Computed values

Within DFT (r2SCAN), a Ga atom (bonded to 6 O; 3.08 Å from the defect) at interstitial H (charge -1; as a hydroxyl; nearest metals Ga at 2.5 Å, In at 2.5 Å, In at 2.7 Å, In at 2.7 Å and In at 2.8 Å) in amorphous In-Ga oxide (In:Ga = 1:1) (remark: not checked against measurements; a learned potential made the glass; it may ionize in a larger cell; metals trap two of the electrons, and in HSE06 such forms are almost never as stable as charge +1; includes a lasting rearrangement of the glass; without the cell's charged background, about 0.2 eV higher per unit of positive charge; with the core hole its sign may differ) is found to have a ΔEB(Ga 1s, initial state) with respect to the pristine-film Ga average of -0.12 eV and an initial-state Ga 1s core-level binding energy shift relative to the same atom in the defect-free structure of 0.34 eV.

A Ga atom (bonded to 4 O; 3.32 Å from the defect) at an O vacancy holding two H (charge +2; as one H on metal and a hydroxyl; the missing O was bonded to 3 Ga; nearest metals Ga at 1.8 Å, Ga at 2.3 Å, Ga at 2.7 Å, Ga at 3.0 Å and Ga at 3.0 Å) in non-crystalline In-Ga oxide of metal composition In:Ga = 1:2 was studied in DFT (r2SCAN) (remark: not checked against measurements; a learned potential made the glass; without the cell's charged background, about 0.2 eV higher per unit of positive charge; with the core hole its sign may differ), where its ΔEB(Ga 1s, initial state) with respect to the pristine-film Ga average equals -0.21 eV and its initial-state Ga 1s core-level binding energy shift relative to the same atom in the defect-free structure equals 0.14 eV.